Simulation summary

formula	symmetry	system	method	result
FeAlF6	R-3	-	GGA-PBEsol	max. atomic spin moment ms 4.079 μ_B
RuNb2Si2 (100) surface	No. 127	slab thickness = 9.1 Å	r²SCAN	surface formation energy 2.71 J/m2
CuCo2Ti3	No. 123	-	EAM (force field)	shear modulus (VRH average) 31.38 GPa; E_VRH 86.79 GPa; C11 131.7 GPa; C12 117.7 GPa; C13 121.3 GPa; C33 126.0 GPa
NiZr2P2	No. 194	-	LDA	computed electronic band gap 0.00 eV